Calculated properties

[r2SCAN+rVV10] Ta(NMe2)5 adsorbed on amorphous InGaZnO4 with 6.9 OH per nm², coverage 0.86 per nm², intact (remark: not checked against measurements; one small patch, and a learned potential made the glass; the surface is metastable, as it has a lower form; at best metastable, as a reacted form is lower in r2SCAN+rVV10): adsorption energy (negative if bound) = -1.90 eV
[harmonic transition-state theory on r2SCAN+rVV10//rev-vdW-DF2] elementary step SiH(CH3)3* + * → SiH(CH3)2* + CH3* on Ru(0001) (remark: the same calculation in rev-vdW-DF2 missed its lab check on barriers; it probably has a faster way to split): log10 of the forward rate constant in s⁻¹ (200 °C) = 5.3, log10 of the forward rate constant in s⁻¹ (300 °C) = 6.1, log10 of the forward rate constant in s⁻¹ (400 °C) = 6.7, log10 of the backward rate constant in s⁻¹ (300 °C, per site at unit coverages) = -11.8, log10 of the reaction probability per collision from the gas (300 °C) = -4.4